DFT results

GGA-PBEsol gives WMoO6 (space group P21) (+2% biaxial strain in the (001) plane, other dimensions held) (remark: doubtful) a me* of 0.41 mₑ.
GGA-PBE gives trigonal ordered Sc0.5Al0.5N (space group P3m1) (+1.2% [11-20] uniaxial strain) an average transverse strain of -0.427 %.
LDA gives monoclinic ScTaSb2Cl2 (space group P2/m) an electronic density of states near the Fermi level (within about 0.2 eV) of 0.513 states/eV per atom.
PBE+D3(BJ) predicts that hexagonal AlBN2 (space group P-6m2) has an a of 2.868 Å, a unit-cell edge length c of 6.827 Å, a mass per unit volume of 2.247 g/cm³ and an average nearest-neighbor distance of 1.656 Å.
TPSS predicts that rhombohedral ordered HgS0.5Te0.5 (space group R3m) (-0.75% [11-20] uniaxial strain) has an electronic density of states near the Fermi level (within about 0.2 eV) of 0.058 states/eV per atom.
GGA-PBEsol gives PdNiSn2 (space group Pmc21) a heat of formation of -0.41 eV/atom.
LDA (VWN) predicts that a nanosheet of hafnium vanadium sulfide (HfVS4) has an electronic density of states near the Fermi level (within about 0.2 eV) of 0.585 states/eV per atom, a spin polarization P close to the Fermi level of 43.93 % and a largest on-site spin moment of 0.652 μ_B.
GGA-PBE gives rhombohedral rhodium lead arsenide (Rh4PbAs) (space group R-3m) an electronic density of states near the Fermi level (within about 0.2 eV) of 0.634 states/eV per atom.
MACE-MPA-0 (machine-learned potential) gives tetragonal titanium ruthenium oxide (TiRuO4) (space group P-421m) (under biaxial strain of -0.5% in the (100) plane) an energy difference ΔE with respect to the unstrained lattice of 0.288 meV per atom and a mean in-plane normal stress in the tension-positive convention of -0.856 GPa.
PBE+U gives tetragonal europium iron germanide (EuFe4Ge2) (space group P42/mnm) a calculated band gap on the k-point mesh, which may exceed the true gap (0 if below 0.1 eV) of 0.00 eV.
MACE-MPA-0+D3(BJ) (machine-learned potential) predicts that delafossite AgTaN2 (space group R-3m) has a heat of formation of -0.52 eV/atom.
GGA-PBE gives hexagonal hafnium tantalum niobium nitride (HfTa2NbN4) (space group P-6m2) (P-6m2 site ordering, fraction of unlike pairs = 20%) an electronic density of states near the Fermi level (within about 0.4 eV) of 0.254 states/eV per atom and an E − E(P3m1 order, 20% unlike pairs) of 2.981 meV per atom.
GGA-PBE gives trigonal cesium rhodium copper carbide (Cs4RhCuC4) (space group P-3m1) (remark: doubtful) a reciprocal of the direction-averaged inverse hole effective mass of 0.785 mₑ.
r²SCAN gives cubic Mg3CTe (space group Pm-3m) (under biaxial strain of -1.2% in the (001) plane) an energy difference ΔE with respect to the unstrained lattice of 2.506 meV per atom and a mean in-plane normal stress in the tension-positive convention of -1.897 GPa.
PBEsol+D3 predicts that orthorhombic LiCH3O3 (space group Pna21) (under biaxial strain of -1% in the (001) plane) has a me* of 2.89 mₑ.
GGA-PBEsol predicts that trigonal indium gallium aluminum nitride (InGaAl4N6) (space group P3m1) (under biaxial strain of +1.5% in the (0001) plane) has an atomic volume of 11.6 Å³ per atom.
PET-OMat-S (machine-learned potential) predicts that NiCo2Se4 (space group Fd-3m) (-3% biaxial strain in the (001) plane) has an atomic volume of 16.7 Å³ per atom.
GGA-PBE gives tetragonal TiNbCo4Al2 intermetallic (space group P-4m2) (under biaxial strain of -1% in the (001) plane) a (001) out-of-plane strain of 1.062 %.
LDA gives hexagonal Tl3Mg intermetallic (space group P63/mmc) an atomic volume of 25.2 Å³ per atom.
LDA gives monoclinic tin lead sulfide (SnPb3S4) (space group Pm) an atomic volume of 24.8 Å³ per atom.
EAM (force field) predicts that tetragonal W2AuAl5 intermetallic (space group P4/mmm) (at 15 GPa) has an atomic volume of 15.5 Å³ per atom.
GGA-PBEsol predicts that rhombohedral Zr2NO (space group R-3m) (at 2.5 GPa) has an a of 3.206 Å, a unit-cell edge length c of 15.78 Å, a mass per unit volume of 7.536 g/cm³, an average nearest-neighbor distance of 2.247 Å, a shortest O nearest-neighbour distance of 2.322 Å and a distance from O to its farthest first-shell neighbor of 2.322 Å.
GGA-PBEsol gives monoclinic nickel diphosphide (under biaxial strain of +1.6% in the (100) plane) an energy difference ΔE with respect to the unstrained lattice of 9.272 meV per atom and a mean in-plane normal stress in the tension-positive convention of 6.452 GPa.
GGA-PBE predicts that tetragonal iron vanadium germanide (Fe4V4Ge7) (space group I4/mmm) has a total magnetic moment per atom of 0.00 μB/atom.
GGA-PBE predicts that WC-type molybdenum monocarbide has an atomic volume of 10.4 Å³ per atom.
GGA-PBEsol predicts that BSb3As4 (space group Amm2) has a mass per unit volume of 6.161 g/cm³, an average nearest-neighbor distance of 2.406 Å, an a of 3.775 Å, a unit-cell edge length b of 10.66 Å, a unit-cell edge length c of 9.053 Å and an average distance from the Sb site to its 4 nearest neighbors of 2.801 Å.
GGA-PBEsol gives tetragonal cesium rubidium tin iodide (CsRbSnI6) (space group P4/nmm) an energy difference ΔE with respect to the F-43m ordered configuration of -0.393 meV per atom.
GGA-PBEsol predicts that tetragonal hafnium germanate (space group I41/a) (strained +2.25% in shear between [100] and [001]) (remark: doubtful) has a reciprocal of the direction-averaged inverse hole effective mass of 1.352 mₑ.
optB88-vdW gives rhombohedral ordered Ba0.5Sr0.5F2 (space group R-3m) (remark: without LO-TO splitting) an ω_max(Γ) of 313 cm^-1.
PBE+D3(BJ) predicts that rhombohedral lithium titanium tungsten fluoride (Li2TiWF12) (space group R-3m) (remark: doubtful) has a me* of 7.78 mₑ.
GGA-PBEsol predicts that a nanosheet of HfSSe has an ionisation energy of 5.67 eV.
GGA-PBE gives tetragonal bismuth iridium cobalt oxide (Bi2IrCoO6) (space group P4mm) a total magnetic moment per atom of 0.32 μB/atom.